compound, symmetry, method, formation energy [eV per atom]
monoclinic NiO6Si2Zn, "C2/c, #15", r2SCANh, -2.47
monoclinic Ca3Mg4O24Si8Sr, "P2, #3", r2SCAN, -3.19
tetragonal HgSe4Zn3, "I-42m, #121", r2SCAN+rVV10, -0.67
Sr2Cu2HfS5, C2/m, r2SCAN, -1.63